DFT results

Formula	Case	Theory	Remark	Quadrupole coupling C_Q of ¹⁷O [MHz]
melt-quenched amorphous InGaZnO4 (quench rate 270 K/ps)	O atom (bonded to 2 In and 1 Ga; 3.46 Å from the defect) at an O vacancy holding one H (charge -1; as H on metal; the missing O was bonded to 1 In and 3 Zn; nearest metals In at 1.6 Å, In at 1.8 Å, Zn at 2.0 Å, Zn at 3.6 Å and In at 3.9 Å)	HSE06 on r2SCAN geometries	such values missed their lab check; a learned potential made the glass; metals trap two of the electrons, and in HSE06 such forms are almost never as stable as charge +1; includes a lasting rearrangement of the glass	4.86